First-principles data

With optB88-vdW//rev-vdW-DF2, we obtain for MoF6 on CH3-precovered Mo(110) (3.6 CH3/nm²) (supercell area of 1.12 nm²) (remark: the same calculation in rev-vdW-DF2 missed its lab check on clean surfaces; it may split as it lands) an adsorption energy (negative if bound) of -3.05 eV and a change in adsorption energy from the clean surface (positive if weaker) of -0.24 eV.
With transition-state theory on r2SCAN+rVV10, we obtain for tetrakis(dimethylamido)molybdenum adsorbed on a full inhibitor layer of aniline (bound by aniline → C6H6N* + ½ H2; 4.5 per nm²) on clean TiN(100) surface (1.78 nm² surface unit cell, gas-phase pressure of 10 Pa) (remark: not checked against measurements; its electronic state is in doubt; with estimated vibrations) a log10 of the equilibrium fractional coverage by the intact molecule, ignoring reactions (250 °C) of -9.2.
With r2SCAN-D4//PBE0-D3(BJ), we obtain for the gas-phase reaction GaMe2(NMe2) → GaHMe2 + MeN=CH2 (remark: not checked against measurements) a reaction enthalpy at 298 K of 148.7 kJ/mol.
With r2SCAN molecular dynamics, we obtain for the recoil ejection of H from the surface of (0001)-oriented ruthenium with 5.3 × 10¹⁴ hydrogen atoms/cm² added to its bare surface (outermost surface H, 3-fold coordinated to Ru, one run after a 3.034 eV kick straight out along the normal, lateral cell area 0.76 nm², 0 K) a rise of the H (at 2.3 fs) of 0.54 Å, a rise of the H (at 5.06 fs) of 1.06 Å, a rise of the H (at 9.04 fs) of 1.58 Å and a rise of the H (at 14.02 fs) of 2.01 Å.
Calculations on an isolated neutral B–Sb atom pair (lowest-energy electronic solution found, vs. two non-interacting atoms) with scalar-relativistic ωB97M-V (remark: not checked against measurements) yield an interaction energy (0.125 Å apart) of 11575.5 eV, an interaction energy (0.15 Å apart) of 8438.5 eV, an interaction energy (0.2 Å apart) of 4964.4 eV, an interaction energy (0.25 Å apart) of 3117.3 eV, an interaction energy (0.3 Å apart) of 2050.1 eV and an interaction energy (0.35 Å apart) of 1412.8 eV.
Calculations on the electron-attachment-induced cleavage of vapor-phase YI2(OH) into neutral YI(OH) and the atomic iodine anion with PBE0-D3(BJ)//ωB97X-D3(BJ) (remark: not checked against measurements) yield a thermochemical threshold energy at 0 K of 0.91 eV.
Calculations on Ga_Ir in IrSi(011) (Si-terminated, site depth 3.5 Å) (c > a > b cell setting) with r2SCAN+rVV10 on rescaled rev-vdW-DF2 geometries (remark: the same calculation in rev-vdW-DF2 missed its lab check on pure metals; a whole plane shifted sideways, so it may depend on the slab's size) yield a substitution energy (Ga taken from gaseous GaH3 minus 3/2 H2, Ir returned to solid Ir) of -0.49 eV.
Calculations on CH3C(CH2)NCCH on Co/Si-terminated CoSi(100) with r2SCAN+rVV10//rev-vdW-DF2 (remark: the same calculation in rev-vdW-DF2 missed its lab check; the slab's lower magnetic state isn't used) yield a formation energy (against CH4(g), NH3(g) and H2(g)) of 6.12 eV.